Task: estimate the rev-vdW-DF2 result for MoO₂F₂(ads) → MoOF₂(ads) + O(ads) on Mo(110) at an O precoverage of 10.7 nm⁻² (1.12 nm² surface supercell) (remark: the layer has a lower arrangement that the search missed; the barrier may be far too high, as the path may not begin at the reactant's lowest pose; the layer rearranges into a higher form than its reference, and a lower one may exist).
Answer: Mo-O distance in the transition state (breaking bond) 2.71 Å, magnitude of the transition state's imaginary frequency (rigid slab) 36 cm-1, net Bader charge on the adsorbate in the transition state -1.60 e and zero-point correction to the forward barrier -0.02 eV